Calculated properties

When the (010) surface of TaNbO5 (Cm) (5.8 Å film) is calculated with SevenNet-l3i5 (machine-learned potential), the surface energy σ is 0.64 J m⁻².

When the (11-20) Si2CGe surface (No. 160) (8.8 Å film) is calculated with r2SCAN (remark: doubtful: it includes the strain energy of another functional's geometry), the surface energy σ is 1.23 J m⁻².

When the (10-10) Ti2NbCN2 surface (No. 164) (7.9 Å film) is calculated with PBEsol (remark: doubtful: it includes the strain energy of another functional's geometry), the surface energy σ is 2.87 J m⁻².

We ran rSCAN on the (010) polar orthorhombic hafnia surface (No. 29) (15.2 Å film) (remark: doubtful: it includes the strain energy of another functional's geometry) and found that its surface energy σ is 2.13 J m⁻².

We ran PBE on the (11-20) TaNbN2 surface (No. 187) (5.9 Å film) and found that its surface energy σ is 2.90 J m⁻².

We ran PBEsol on the (110) B2 HfRu surface (9.1 Å film) and found that its surface energy σ is 2.56 J m⁻².

We ran PET-OMAD-S (machine-learned potential) on the (010) surface of MnP-type PdSi (Pnma) (5.2 Å film) and found that its surface energy σ is 1.49 J m⁻².

When the (10-10) dhcp palladium surface (7.1 Å film) is calculated with MACE-MPA-0 (machine-learned potential), the surface energy σ is 1.37 J m⁻². When Pd (fcc, Fm-3m) is measured, the mean surface energy is 2.1 J/m².

We ran LDA on the (001) surface of MnP-type NiSi (Pnma) (8.2 Å film) and found that its surface energy σ is 2.21 J m⁻².

When the (110) surface of W3Mo4 (C2/m) (8.6 Å film) is calculated with MACE-MPA-0 (machine-learned potential), the surface energy σ is 3.17 J m⁻².

We ran LDA on the (110) Fe3CoB2 surface (No. 42) (8.8 Å film) and found that its surface energy σ is 3.42 J m⁻².

We ran PBE on the (001) rock-salt lithium chloride surface (15.4 Å film) (remark: doubtful: it includes the strain energy of another functional's geometry) and found that its surface energy σ is 0.10 J m⁻².